First-principles data

crystal & space group & case & method & remark & log10 of the equilibrium concentration of dissolved H in atoms per host atom at 100 °C & log10 of the equilibrium concentration of dissolved H in atoms per host atom at 400 °C & log10 of the equilibrium concentration of dissolved H in atoms per host atom at 800 °C \\
\hline
Ta$_{4}$N$_{5}$ & I4/m & point defect H$_{i}$, p(H$_{2}$) = 1 bar, compound formation neglected & RPBE on rescaled r²SCAN geometries & not checked against measurements & -23.6 & -14.8 & -10.7 \\